First-principles data

DFT-LDA run on Ba3Cu6Si2Ge in C2/m finished: electronic DOS in a window of about ±0.4 eV centered on the Fermi energy = 0.437 states/eV per atom
DFT (r2SCAN) run on TiMo2TaSi4 in Pmm2 finished: electronic DOS in a window of about ±0.4 eV centered on the Fermi energy = 0.439 states/eV per atom
DFT (r2SCAN) run on Sc5TeSe5 in P-1, neutral V(Se) (site 2 of 3), supercell of 33 atoms finished: electronic DOS in a window of about ±0.4 eV centered on the Fermi energy = 0.474 states/eV per atom
DFT (r2SCAN) run on Hf2VS4Te2, N(S) (next to 1 Hf and 2 V) in a sheet, 1/12 substitution finished: electronic DOS in a window of about ±0.4 eV centered on the Fermi energy = 0.263 states/eV per atom, spin polarization ratio near the Fermi energy = 60.21 %, total magnetic moment per cell = 4.242 Bohr magnetons, largest local spin magnetic moment μ_spin = 1.575 Bohr magnetons
vdW-DF3-opt2 run on RhPd2In4 in I4/mmm finished: electronic DOS in a window of about ±0.4 eV centered on the Fermi energy = 0.497 states/eV per atom
vdW-DF3-opt1 run on TiPt6Ga in P4/mmm finished: electronic DOS in a window of about ±0.4 eV centered on the Fermi energy = 0.488 states/eV per atom
MS-PBEl run on Ba2Bi in I4/mmm, neutral V(Bi), supercell of 30 atoms finished: electronic DOS in a window of about ±0.4 eV centered on the Fermi energy = 0.758 states/eV per atom
hybrid DFT (HSE06) run on Ti8Si2C3N3 in P-3m1, Sn(Si), dopant: Sn, 25% finished: electronic DOS in a window of about ±0.4 eV centered on the Fermi energy = 0.248 states/eV per atom